First-principles data

Q: What does r²SCAN+rVV10 give for K2NiF4-type Ba2ZrS4?
A: The first-neighbor distance r(Zr–S) is 2.48 Å and the first-neighbor distance r(Ba–S) is 3.07 Å.

Q: What does DFT (r2SCAN) give for Ba3Mg9Ag2 [#71]?
A: The first-neighbor distance r(Mg–Ag) is 2.86 Å, the shortest Mg–Mg distance is 2.93 Å, the first-neighbor distance r(Ba–Mg) is 3.57 Å and the first-neighbor distance r(Ba–Ag) is 3.68 Å.

Q: What does r²SCAN+rVV10 give for BaAgPuS3 [#63]?
A: The first-neighbor distance r(Ag–S) is 2.50 Å, the first-neighbor distance r(Pu–S) is 2.82 Å and the first-neighbor distance r(Ba–S) is 3.11 Å.

Q: What does r²SCAN+rVV10 give for K2GeSeS2 [#12]?
A: The first-neighbor distance r(Ge–S) is 2.16 Å, the first-neighbor distance r(Ge–Se) is 2.29 Å and the first-neighbor distance r(K–S) is 3.09 Å.

Q: What does r²SCAN+U+rVV10 give for Rb3KMn2Cl9 [#164]?
A: The first-neighbor distance r(Mn–Cl) is 2.38 Å, the first-neighbor distance r(K–Cl) is 2.95 Å and the first-neighbor distance r(Rb–Cl) is 3.45 Å.

Q: What does DFT (r2SCAN) give for KAuH [C2/m]?
A: The first-neighbor distance r(Au–H) is 1.68 Å and the first-neighbor distance r(K–H) is 2.68 Å.

Q: What does r²SCAN+rVV10 give for BaSb [#189]?
A: The shortest Sb–Sb distance is 2.86 Å and the first-neighbor distance r(Ba–Sb) is 3.51 Å.

Task: estimate the r²SCAN+U result for NaNi3(CO3)4 [R32].
Answer: first-neighbor distance r(C–O) 1.27 Å, first-neighbor distance r(Ni–O) 1.99 Å and first-neighbor distance r(Na–O) 2.39 Å

Task: estimate the r²SCAN+rVV10 result for GeF4 [I-43m].
Answer: first-neighbor distance r(Ge–F) 1.69 Å

Task: estimate the r²SCAN+U result for CrNb3(PO4)6 [R3].
Answer: first-neighbor distance r(P–O) 1.49 Å, first-neighbor distance r(Nb–O) 1.94 Å and first-neighbor distance r(Cr–O) 1.96 Å

Task: estimate the r²SCAN+rVV10 result for Na2SiO2(OH)2·4H2O [P-1].
Answer: first-neighbor distance r(H–O) 0.98 Å, first-neighbor distance r(Si–O) 1.61 Å and first-neighbor distance r(Na–O) 2.29 Å

Task: estimate the r²SCAN+rVV10 result for TiMo2Se4S2 [#156].
Answer: first-neighbor distance r(Ti–S) 2.43 Å and first-neighbor distance r(Mo–Se) 2.53 Å